Simulation summary

InP (F-43m), In vacancy at the undissociated screw dislocation, Burgers vector 1/2⟨110⟩, line along ⟨110⟩, core structure: glide set, reconstructed with a double period, one defect per 16.7 Å of line by HSE06 on r2SCAN geometries (remark: the same calculation in r2SCAN missed its lab check in Si; a neighbour fills the vacancy at the core or in the bulk) -> segregation energy to the dislocation with E_F at VBM + 0.55 eV, sign chosen so that positive means attraction 1.62 eV, segregation energy to the dislocation with E_F at VBM + 1.25 eV, sign chosen so that positive means attraction 1.66 eV
GaN (P63mc), Mg_Ga at a c-type screw threading dislocation, Burgers vector [0001], line along [0001], lowest core structure found, one defect per 10.4 Å of line by HSE06 on r2SCAN geometries (remark: the same calculation in r2SCAN missed its lab check in Si) -> defect–dislocation binding energy at midgap E_F, q = 0 at the core and q = -1 in the bulk, positive for attraction 0.83 eV, E_b to the dislocation (q = 0, E_b > 0 attractive) 2.33 eV, E_b to the dislocation (q = -1, E_b > 0 attractive) 0.73 eV
C (Fd-3m), C-site N impurity at the 30-degree Shockley partial dislocation, Burgers vector 1/6⟨112⟩, line along ⟨110⟩, glide plane (111), core structure: glide set, with its core atoms paired along the line, one defect per 10.1 Å of line by HSE06 on r2SCAN geometries (remark: the same calculation in r2SCAN missed its lab check in Si) -> defect–dislocation binding energy at midgap E_F, q = 0 at the core and q = +1 in the bulk, positive for attraction 2.11 eV, E_b to the dislocation (q = +1, E_b > 0 attractive) 0.51 eV, E_b to the dislocation (q = 0, E_b > 0 attractive) 2.90 eV, E_b to the dislocation (q = -1, E_b > 0 attractive) 4.06 eV
GaAs (F-43m), Ga on As's site at the Ga core of the 90° Shockley partial, Burgers vector 1/6⟨112⟩, line along ⟨110⟩, glide plane (111), core structure: glide set, with the double-period reconstruction, one defect per 16.0 Å of line by HSE06 on r2SCAN geometries (remark: the same calculation in r2SCAN missed its lab check in Si) -> segregation energy to the dislocation with E_F at VBM + 0.45 eV, sign chosen so that positive means attraction 1.77 eV, segregation energy to the dislocation with E_F at VBM + 1.19 eV, sign chosen so that positive means attraction 0.40 eV
SiC (F-43m), interstitial H at the C core of the Lomer edge dislocation, Burgers vector 1/2⟨110⟩, line along ⟨110⟩, glide plane (001), core structure: 5/7 ring, one defect per 12.3 Å of line by r2SCAN meta-GGA (remark: this method missed its lab check in Si; the crystal between the cell's cores is strongly sheared) -> segregation energy to the dislocation with E_F at VBM + 0.34 eV, sign chosen so that positive means attraction 1.31 eV, segregation energy to the dislocation with E_F at VBM + 1.66 eV, sign chosen so that positive means attraction 1.12 eV
Si (Fd-3m), Ti_i at the Lomer dislocation, Burgers vector 1/2⟨110⟩, line along ⟨110⟩, glide plane (001), core structure: 5/7 ring, one defect per 15.4 Å of line by r2SCAN meta-GGA (remark: this method missed its lab check; the clean core has a lower form, which was corrected for; the crystal between the cell's cores is strongly sheared) -> segregation energy to the dislocation with E_F at VBM + 0.21 eV, sign chosen so that positive means attraction 0.32 eV, segregation energy to the dislocation with E_F at VBM + 0.54 eV, sign chosen so that positive means attraction 0.59 eV
Mo (Im-3m), indium replacing molybdenum at the pure screw (1/2)⟨111⟩ dislocation, Burgers vector 1/2⟨111⟩, line along ⟨111⟩, one defect per 8.1 Å of line by GGA-PBEsol (remark: the same calculation in r2SCAN missed its lab check in other metals) -> binding energy to the dislocation (positive = attractive) 0.58 eV
Rh (Fm-3m), Mo solute substituting for Rh at the edge dislocation with Burgers vector 1/2⟨110⟩, Burgers vector 1/2⟨110⟩, line along ⟨112⟩, glide plane (111), one defect per 9.3 Å of line by RPBE on PBEsol geometries (remark: the same calculation in r2SCAN missed its lab check in other metals) -> binding energy to the dislocation (positive = attractive) 0.20 eV
Ge (Fd-3m), Cl interstitial at the 30° Shockley partial dislocation, Burgers vector 1/6⟨112⟩, line along ⟨110⟩, glide plane (111), core structure: glide set, with its core atoms paired along the line, one defect per 16.1 Å of line by r2SCAN meta-GGA (remark: this method missed its lab check in Si) -> defect–dislocation binding energy at midgap E_F, q = -1 at the core and q = +1 in the bulk, positive for attraction 2.27 eV
Al (Fm-3m), Si on Al's site at the 1/2⟨110⟩ 60° dislocation, Burgers vector 1/2⟨110⟩, line along ⟨110⟩, glide plane (111), one defect per 8.5 Å of line by RPBE on PBEsol geometries (remark: the same calculation in r2SCAN missed its lab check) -> binding energy to the dislocation (positive = attractive) 0.14 eV
Ti (P63/mmc), substitutional Ag on the Ti site at a prismatic ⟨a⟩ edge dislocation, Burgers vector 1/3⟨11-20⟩, line along [0001], glide plane (1-100), one defect per 9.2 Å of line by GGA-PBEsol (remark: the same calculation in r2SCAN missed its lab check in other metals) -> binding energy to the dislocation (positive = attractive) 0.27 eV
Ta (Im-3m), carbon interstitial at a screw dislocation with Burgers vector b = 1/2⟨111⟩, Burgers vector 1/2⟨111⟩, line along ⟨111⟩, one defect per 8.5 Å of line by GGA-PBEsol (remark: the same calculation in r2SCAN missed its lab check) -> binding energy to the dislocation (positive = attractive) 0.42 eV
Ir (Fm-3m), P on Ir's site at the 1/2⟨110⟩ 60° dislocation, Burgers vector 1/2⟨110⟩, line along ⟨110⟩, glide plane (111), one defect per 8.1 Å of line by RPBE on PBEsol geometries (remark: the same calculation in r2SCAN missed its lab check in other metals) -> binding energy to the dislocation (positive = attractive) 1.41 eV
AlN (P63mc), Si_Al at an (a+c)-type threading mixed dislocation, Burgers vector 1/3⟨11-23⟩, line along [0001], glide plane (1-100), lowest core structure found, one defect per 10.0 Å of line by dielectric-dependent r2SCAN hybrid on r2SCAN geometries (remark: the same calculation in r2SCAN missed its lab check in Si; may not be converged with the cell's size) -> E_b to the dislocation (q = +1, E_b > 0 attractive) 0.72 eV
Nb (Im-3m), fluorine interstitial at a screw dislocation with Burgers vector b = 1/2⟨111⟩, Burgers vector 1/2⟨111⟩, line along ⟨111⟩, one defect per 8.5 Å of line by GGA-PBEsol (remark: the same calculation in r2SCAN missed its lab check in other metals) -> binding energy to the dislocation (positive = attractive) 0.14 eV
Cu (Fm-3m), rhodium replacing copper at the 60-degree (1/2)⟨110⟩ dislocation, Burgers vector 1/2⟨110⟩, line along ⟨110⟩, glide plane (111), one defect per 7.6 Å of line by GGA-PBEsol (remark: the same calculation in r2SCAN missed its lab check) -> binding energy to the dislocation (positive = attractive) 0.09 eV
W (Im-3m), Ti solute substituting for W at the edge dislocation with Burgers vector 1/2⟨111⟩, Burgers vector 1/2⟨111⟩, line along ⟨112⟩, glide plane (110), one defect per 7.7 Å of line by RPBE on PBEsol geometries (remark: the same calculation in r2SCAN missed its lab check) -> binding energy to the dislocation (positive = attractive) 0.29 eV